| Compound | System | Method | Remark | Bader charge of O (ground state) [e] | Bader charge of O (with the core hole, counting its charge) [e] |
|---|---|---|---|---|---|
| OH-terminated amorphous SiO2 (4.1 OH nm⁻²) | surface O atom (bonded to H and Si, and to Al of the adsorbate; donating an H bond to O; 0.1 Å below the adsorbate-free surface's top heavy atom) beside intact adsorbed AlCl3, surface concentration Γ = 0.69 nm⁻² | r²SCAN on r²SCAN+rVV10 geometries | one small patch, and a learned potential made the glass; the surface is metastable, as it has a lower form | -1.57 | -0.91 |